First-principles data

Formula, Space group, System, Functional, "Near-Fermi-level density of states (DOS, window half-width ≈ 0.2 eV) [states/eV per atom]", ⟨vF⟩ [10⁵ m/s], Maximum atom-resolved spin moment [μ_B]
Al₂NiTa, I4/mmm, fixed TaNiGa₂ cell, PW91, 0.985, 2.333, 0.000